DFT results

Crystal  System  Method  Remark  Initial-state ΔBE(In 1s) vs. the In mean in the defect-free film [eV]  In 1s binding energy shift in the initial-state approximation, relative to the same atom without the defect [eV]
amorphous In-Zn oxide (In:Zn = 5:1)  In atom (bonded to 6 O; 2.97 Å from the defect) at an O vacancy holding two H (charge +2; as one H on metal and a hydroxyl; the missing O was bonded to 3 In; nearest metals In at 1.9 Å, In at 2.2 Å, In at 2.7 Å, In at 3.1 Å and In at 3.3 Å)  DFT (r2SCAN)  not checked against measurements; a learned potential made the glass; without the cell's charged background, about 0.2 eV higher per unit of positive charge; with the core hole its sign may differ  -0.01  0.19
amorphous In-Zn-O with In:Zn = 2:1  In atom (bonded to 5 O; 3.90 Å from the defect) at interstitial H (charge +1; as a hydroxyl; nearest metals In at 2.6 Å, In at 2.6 Å, In at 2.7 Å, Zn at 2.8 Å and Zn at 2.9 Å)  DFT (r2SCAN)  not checked against measurements; a learned potential made the glass; without the cell's charged background, about 0.2 eV higher per unit of positive charge; with the core hole its sign may differ  -0.28  0.10
reduced-density amorphous InGaZnO₄ (ρ = 5.53 g cm⁻³)  In atom (bonded to 5 O; to 6 O without the defect; 2.65 Å from the defect) at an O vacancy with one H 2.7 Å away (charge -1; as H on metal; the missing O was bonded to 1 Ga and 2 Zn; the metals nearest to the vacant site are Ga at 1.4 Å, Zn at 1.8 Å, Ga at 2.9 Å, Zn at 3.4 Å and Ga at 3.7 Å)  DFT (r2SCAN)  not checked against measurements; a learned potential made the glass; metals trap two of the electrons, and in HSE06 such forms are almost never as stable as charge +1; without the cell's charged background, about 0.2 eV higher per unit of positive charge; with the core hole its sign may differ  0.16  -0.31
amorphous In-Ga-Zn-O (In:Ga:Zn = 10:1:1)  In atom (bonded to 6 O; 3.84 Å from the defect) at an O vacancy with one H 2.7 Å away (charge -1; as H on metal; the missing O was bonded to 3 In; the metals nearest to the vacant site are Ga at 1.6 Å, In at 2.1 Å, In at 2.1 Å, In at 2.2 Å and In at 3.9 Å)  DFT (r2SCAN)  not checked against measurements; a learned potential made the glass; it may ionize in a larger cell; metals trap two of the electrons, and in HSE06 such forms are almost never as stable as charge +1; without the cell's charged background, about 0.2 eV higher per unit of positive charge; with the core hole its sign may differ  -0.04  -0.06
amorphous In-Ga oxide (In:Ga = 3:1)  In atom (bonded to 5 O; 3.76 Å from the defect) at interstitial H (charge -1; as H on metal; nearest metals In at 1.8 Å, In at 2.1 Å, In at 2.3 Å, In at 2.8 Å and In at 3.5 Å)  DFT (r2SCAN)  not checked against measurements; a learned potential made the glass; usually not the lowest form at this charge; without the cell's charged background, about 0.2 eV higher per unit of positive charge; with the core hole its sign may differ  -0.18  -0.15